Computed values

Compound & Space group & Functional & Remark & Result \\
\hline
CdZnBe₂Te₄ & I4̄2m & HSE06 hybrid DFT & - & calculated direct band gap 2.81 eV \\
Co₂Be₃Si & C2 & r2SCAN meta-GGA & - & ρ_calc 5.34 g/cm3; formation energy ΔE_cp relative to the most competing phases 14 meV per atom; E_coh 4.57 eV/atom; total DOS at the Fermi energy 0.09 per eV per atom \\
Na6(C2)(CN2)2 & Fmmm & r2SCAN meta-GGA & - & ρ_calc 2.11 g/cm3; E_coh 4.37 eV/atom \\
Co₂(AsO₄)Cl & P2₁/m & a test of r2SCAN+U's magnetic order (no splitting calculated) & - & HSE06 mean altermagnetic band splitting 0.000 eV \\
ZnMoN₂ & P6₃mc & HSE06 hybrid DFT & - & calculated bandgap energy 0.55 eV \\
CsLa₂Br₅ & I4/mcm & r2SCAN meta-GGA & - & ρ_calc 4.86 g/cm3; formation energy ΔE_cp relative to the most competing phases 38 meV per atom; E_coh 3.95 eV/atom \\
LiNdS₂ & P4/mmm & r2SCAN meta-GGA & 4f moments left out & net magnetization 0.00 Bohr magnetons per atom \\
BaSrVO₄ & Cmcm & r2SCAN+U & - & ΔE_f -2.96 eV/atom \\